[r²SCAN+rVV10] ordered TiCl₁.₅Br₁.₅ in R3, rhombohedral (remark: doubtful: the run may have ended in a false, metastable or unconverged electronic or spin state): density of states within about 0.2 eV of the Fermi energy = 0.762 states/eV per atom, degree of spin polarisation around E_F = 100 %